Cd₂OS [No. 8]; HSE06; calculated band-gap energy 1.33 eV
Ba2LaS3 [P-3m1]; r2SCAN+SOC; near-Fermi-level density of states (DOS, window half-width ≈ 0.2 eV) 0.332 states/eV per atom
HfRu2As2 [I4/mmm]; PBEsol; ΔEf -0.35 eV/atom
InNSc₂Y [No. 123], -0.75% uniaxial strain along [110]; LDA; volume per atom 18.1 Å³ per atom
orthorhombic PdSi, -1.2% biaxial strain in the (100) plane; PBEsol (remark: without LO-TO splitting); top zone-centre optical mode 390 1/cm
MgCuP [P4/nmm]; RPA@r2SCAN; ΔEf -0.52 eV/atom
Pd₃PtS₈ [No. 164]; SCAN+rVV10; ΔEf -0.40 eV/atom
BaMg₃Se₄ [No. 221]; WC (remark: doubtful: it includes the strain energy of another functional's geometry); energy relative to the composition-weighted average of MgSe and BaSe in their Fm3̄m forms 283.2 meV/atom
NaCaBN2 [I-4m2]; PBEsol; effective mass of electrons 0.51 m_e
LiNaO₃Sn [No. 5]; HSE06; calculated band-gap energy 3.94 eV
Br₄Na₂Pb [No. 65]; MS1; ΔEf -1.40 eV/atom
GeOP₂Ti [No. 9]; HSE06; calculated band-gap energy 1.38 eV